Within r²SCANh, starovaite (V3Cu5KO13) is found to have a band gap calculated with the r2SCANh hybrid functional of 2.41 eV and a minimum direct gap minus fundamental gap from r2SCANh of 0.03 eV.
AlCo4Zr (F-43m, cubic) was studied in r²SCAN+DMFT at 600 K with a fixed double counting (remark: with mostly assumed scattering), where its electronic thermal conductivity κ_e in the paramagnetic state at 600 K from DMFT equals 20.1 W m⁻¹ K⁻¹.
monoclinic WZnO4 was studied in AMSET without the carriers' screening of phonons (r²SCAN's bands fitted to HSE06's, with spin-orbit coupling), where its POP share of the total electron scattering rate at 900 K (pure crystal) equals 99 %, its best-to-worst-axis S²σ ratio at 900 K from AMSET, at the electron concentration that maximizes the best-axis S²σ equals 1.5, its maximum n-type power factor along the best axis at 900 K (AMSET) equals 2.3 μW/(cm K²), its AMSET n-type conductivity at 900 K for n = 10¹⁹ cm⁻³ equals 2 S/cm and its electron drift mobility μ computed using AMSET at a carrier density of 10¹⁹ cm⁻³ and 900 K equals 1 cm²/Vs.
Within r²SCAN+rVV10, GeAsSe (Pnna, orthorhombic) is found to have a r2SCAN Boltzmann-transport lattice thermal conductivity κ_l along the best-conducting direction at 300 K of 5.24 W m⁻¹ K⁻¹.